Simulation summary

SrLaAuSTe2 (Cmcm), -0.8% biaxial strain in the (001) plane
functional: r2SCAN+rVV10
atomic volume: 29 Å3/atom

Ir1 Mo2 Nb1 (P4₂/mmc)
functional: DFT (PBEsol)
atomic volume: 16 Å3/atom